Calculated properties

| Compound | Symmetry | Functional | Calculated band gap [eV] |
|---|---|---|---|
| C₁₆H₁₆N₂O₄ | P1̄ | hybrid DFT (HSE06) | 3.8 |
| ZnGaON | Pca21 | GW (G0W0 from r²SCAN) | 3.0 |
| CaLi₂At₄ | C2/m | hybrid DFT (HSE06) | 3.6 |
| Al₇Mg₂ | P3̄1m | DFT (r2SCAN) | 0.0 |